Simulation summary

With vdW-DF2, we obtain for Ca$_2$CoO$_3$ (Immm, #71) (remark: doubtful: it includes the strain energy of another functional's geometry) a formation energy of -2.59 eV per atom. With GGA-PBEsol, we obtain for Ni7AgCuSn3 (Imm2) a volume of 13.2 Å³ per atom. Calculations on SrRh$_2$O$_6$ (P-31m, #162) with r²SCAN yield a spin polarisation near the Fermi level of -92.30 % and a largest spin moment on one atom of 0.992 μB. Calculations on Sc$_2$Al$_3$BN$_6$ (R3, #146) ((0001) plane strained biaxially by +2%) with HSE06+BSE yield a binding energy of the lowest direct exciton of 0.584 eV, an energy of the lowest bright exciton of 3.981 eV and a refractive index at 589 nm with excitons of 2.516. With SOGGA, we obtain for CoIr$_6$Al (P4/mmm, #123) (remark: doubtful: it includes the strain energy of another functional's geometry) a formation energy of -0.19 eV per atom. With PET-OMat-S (machine-learned potential), we obtain for Au$_5$Ag$_4$Sb (P3m1, #156) (under 4 GPa) a volume of 20.2 Å³ per atom. With GGA-PBEsol, we obtain for ScSbLa$_2$O$_6$ (R3, #146) (remark: doubtful) a hole mass (harmonic mean over directions) of 5.389 m_e. Calculations on AgNbN2 (R-3m) with LDA yield a volume of 12.8 Å³ per atom. Calculations on LiAlSe2 (Aem2) with GGA-PBEsol yield a volume of 23.0 Å³ per atom. With rev-vdW-DF2, we obtain for CuSn$_3$O$_4$ (P4mm, #99) a volume of 16.7 Å³ per atom. With MS-B86bl, we obtain for Ti$_3$MoAl$_2$ (P-3m1, #164) a formation energy of -0.38 eV per atom. Calculations on BaCoNi$_3$O$_8$ (R-3m, #166) with GGA-PBEsol yield a volume of 12.9 Å³ per atom. Calculations on TaTi5 (P6/mmm) with RPA@r²SCAN yield a formation energy of 0.05 eV per atom. Calculations on Rh4As4Te3Se (R3) with HSE yield a formation energy of -0.74 eV per atom. With r²SCAN, we obtain for MnFePtNi (Imm2, #44) (remark: doubtful: it relaxed to a cell whose proportions differ from the given one's by over 8%) a density of states within about 0.4 eV of the Fermi level of 0.799 states/eV per atom, a shear modulus (Hill average) of 62.37 GPa, a Young's modulus (Hill average) of 167.0 GPa, a largest spin moment on one atom of 3.870 μB, a Poisson's ratio (Hill average) of 0.339 and a longitudinal speed of sound in a polycrystal of 4.707 km/s. With HSE, we obtain for Hg2Cd3S5 (R3m) a calculated band gap of 1.25 eV.